First-principles data

According to r2SCAN+rVV10, one Mn atom on free-standing monolayer 1T-PtS2 with one S vacancy in the upper face (where it lands from above) has an atoms-in-molecules (AIM) charge on Mn of 0.97 e, a Hirshfeld spin moment of Mn of 4.03 μB, a total spin moment of the cell of 3 μB and a shortest Mn–Pt distance d_min of 2.46 angstrom. At the PBEsol on r2SCAN+rVV10 geometries level, a coherent periodic TiO2/ZrO2 multilayer in the anatase structure with (001)-oriented layers (1 and 1 cation planes in turn, stress-free, space group C2, the ideal anatase cell's axes a ≤ b) (remark: not checked against measurements) shows an average zirconium Born charge along a of 5.34 e, a mean Zr BEC along b of 5.34 e, an average Born effective charge of Zr along the c axis of 5.36 e, an average titanium Born charge along a of 6.07 e, a mean Ti BEC along b of 6.07 e and an average Born effective charge of Ti along the c axis of 5.26 e. According to optB88-vdW//rev-vdW-DF2, CH2C(O)CHC(CH2)O adsorbed on Sc/Si-terminated ScSi(010) (axes c < a < b) (remark: the same calculation in rev-vdW-DF2 missed its lab check) has a ΔE_form with CH4, H2O and H2 gases as the energy reference of 2.00 eV. At the HSE06 ΔSCF on r2SCAN+rVV10 geometries level, a C atom (in a molecule with no bond to the surface; bonded to 3 H and N; one of 3 alike) of intact adsorbed NMe3 on α-cristobalite SiO2(101) with 4.9 single silanols per nm² (coverage 0.61 per nm²) (remark: not checked against measurements) shows a core-level C 1s binding-energy shift (relative to C bonded to 3 H and N in gaseous NMe3) of 0.33 eV. At the a mean-field microkinetic model on RPBE//rev-vdW-DF2 (worse than guessing on published processes) level, AB-type thermal ALD of IrSi (A = IrH(PF3)4, B = Si3H8) on Si-terminated IrSi(011) (cell axes b < a < c) (doses: 10 Pa for 2 s then 100 Pa for 10 s, with 5 s purges) (remark: this model missed its lab check; growth from the precursor alone may be false; saturation is unsure, as dense layers rebuild the surface; no growth of IrSi; that may be false, as this functional puts deposition too far uphill) shows a net Ir gain per ALD cycle at a substrate temperature of 100 °C of 0.00 atoms/nm², a net Si gain per ALD cycle at a substrate temperature of 100 °C of 0.00 atoms/nm², a net Ir gain per ALD cycle at a substrate temperature of 200 °C of 0.00 atoms/nm², a net Si gain per ALD cycle at a substrate temperature of 200 °C of 0.00 atoms/nm², a net Ir gain per ALD cycle at a substrate temperature of 400 °C of 0.00 atoms/nm² and a net Si gain per ALD cycle at a substrate temperature of 400 °C of 0.00 atoms/nm². At the TASK on r2SCAN+rVV10 geometries level, a shorted FeCAP made of (001)-oriented Pca21 Hf0.5Zr0.5O2 and Al(111) electrodes (single-domain ordered-alloy film of 8 cation layers, abrupt interfaces, fcc-Al coherently strained to the film, cubic fluorite as the polarization reference) (remark: the same calculation in HSE06 missed its lab check; the electrode is strained by up to 6.9%) shows a Schottky barrier for electrons ΦBn (P away from the contact) of 1.75 eV, an electron barrier Φe at the interface with positive bound polarization charge of 1.83 eV, a hole barrier Φh at the interface with negative bound polarization charge of 3.57 eV and an EF − EV at the interface that the polarisation points towards of 3.49 eV. According to r2SCAN on PBEsol geometries, Sn solute substituting for Al at the edge dislocation with Burgers vector 1/2⟨110⟩ in Al (space group Fm-3m) (b = 1/2⟨110⟩, ξ ∥ ⟨112⟩, (111) glide plane, defect repeated periodically every 9.8 Å along the line) (remark: this method missed its lab check) has a defect–dislocation interaction energy, with attraction counted as positive of 0.52 eV. According to PBEsol ΔSCF on r2SCAN+rVV10 geometries, an Al atom (bonded to 2 C and Cl, and to F of the surface) of intact adsorbed AlMe2Cl on a-Al2O3 with F coverage of 7.2 nm⁻² (surface concentration Γ = 0.90 nm⁻²) (remark: its lab check passed, but had no case like this; one small patch, and a learned potential made the glass; the surface is metastable, as it has a lower form; its calibration, in a metal, may not carry over; a bond of the surface opens) has an Al 2p3/2 binding energy (referenced to the vacuum level of the adsorbate-free surface, calibrated to one measured line) of 79.93 eV. At the detailed balance with unit sticking on r2SCAN+rVV10//rev-vdW-DF2 level, Ti(N(CH3)2)4 adsorbed on Si-terminated C49-TiSi2(021) (axes a < c < b) (remark: the same calculation in rev-vdW-DF2 missed its lab check on binding energies) shows a log10 of the thermal desorption rate constant k_des in s⁻¹ at 200 °C of 3.0, a log10 of the thermal desorption rate constant k_des in s⁻¹ at 300 °C of 6.6 and a log10 of the thermal desorption rate constant k_des in s⁻¹ at 400 °C of 9.0. At the rev-vdW-DF2//r2SCAN+rVV10 level, the reaction Zn(CH3)* + Cl* + CH4(g) → Zn(CH3)2* + HCl(g) at a top Zn atom (originally bonded to 4 Cl) on δ-ZnCl2(100) (1.82 nm² cell) (remark: not checked against measurements; a state may be metastable) shows a reaction energy for uptake of the ligand of 2.09 eV. According to ωB97M-V without VV10//ωB97X-D3(BJ), gaseous Ge(OEt)2 (name: diethoxogermanium) (remark: not checked against measurements) has a mean static electronic polarizability ⟨α⟩ of 13.5 Å3. At the HSE06 on r2SCAN geometries level, an O atom (bonded to 2 In, 1 Ga and 1 Zn; 2.67 Å from the defect) at an O vacancy holding two H (charge +2; as one H on metal and a hydroxyl; the missing O was bonded to 4 In; nearest metals In at 2.0 Å, In at 2.2 Å, In at 2.3 Å, In at 2.5 Å and Ga at 3.5 Å) in amorphous oxide with a metal composition of In:Ga:Zn = 3:1:2 (remark: such values missed their lab check; a learned potential made the glass; includes a lasting rearrangement of the glass; the sign means little, as η is near 1) shows a ¹⁷O quadrupolar coupling constant C_Q of -3.85 MHz. At the r²SCAN level, H in an interstitial position (H_i) in CuAu-type As2GaIn (In/Ga ordered on alternating (001) planes (real alloy mostly random), charge state +1, Cs symmetry) shows a d(H–As) at the defect (64-atom host supercell, 1 k-point) of 1.538 angstrom and a net integrated spin magnetization of 0 μB. According to HISS, interstitial hydrogen near the interface between amorphous Al2O3 and the underlying amorphous InGa3Zn2O8 (z = 0.9 Å into a-InGa3Zn2O8 (z = 0 at interface 1), nearest bonded atoms 1 O at q = +1, 1 Ga and 1 Zn at q = -1, εF = ε_VBM of a-InGa3Zn2O8, μ set by molecular H2) (remark: one site in one model; its depth differs with its charge; not checked against measurements) has a formation energy of the defect with charge q = -1 of 4.55 eV. At the LAK ΔSCF on r2SCAN geometries level, a Si atom (bonded to 3 O at 1.60 to 1.62 Å and 1 F at 1.61 Å; bonded to the added F; 2.9 Å into the amorphous SiO2 from the electrode's outer plane) at F on O's site (2.4 Å into the amorphous SiO2 from the electrode's outer plane) in a stack of amorphous SiO2 capacitor with Ru(0001) electrodes and 1.1 excess O atoms per nm² (remark: atoms' shifts narrowly missed their lab check; one small model of the interface; the frozen core made Si's shifts 12% too large in test molecules) shows a Si 2p BE shift vs. the same atom without the defect of 1.35 eV. At the r2SCAN+rVV10 on rescaled rev-vdW-DF2 geometries level, B adsorbed on Ta(110) (1.6 B atoms per nm², energetically preferred site) (remark: the same calculation in rev-vdW-DF2 missed its lab check on pure metals) shows a B adsorbate formation energy relative to BH3(g) less 3/2 H2(g) (negative means exothermic) of -1.23 eV.